Task: estimate the rev-vdW-DF2 result for WCl6 adsorbed on bare Co(0001) (coverage 1.19 per nm², intact) (remark: partly dissociated, with a bond stretched by over 18%; at best metastable, as a reacted form is lower in r2SCAN+rVV10).
Answer: shortest bond from adsorbate W to surface Co 2.73 Å